Computed values

compound & case & functional & remark & core-level In 3d binding-energy shift (relative to its element's mean in the defect-free film) [eV] \\
\hline
In-Ga-Zn oxide (amorphous, 3:1:1 metal atomic ratio) & In atom (with a share of the trapped electrons; neighbours O at 2.12, 2.12, 2.32 and 2.50 Å; nearest metal Ga at 2.71 Å; 1.69 Å from the defect) at an O vacancy (charge 0; the missing O was bonded to 3 In and 1 Ga; nearest metals In at 1.7 Å, Ga at 1.7 Å, In at 2.6 Å, In at 2.8 Å and In at 3.5 Å) & HSE06 ΔSCF on r2SCAN geometries & not checked against measurements; a learned potential made the glass & -0.31 \\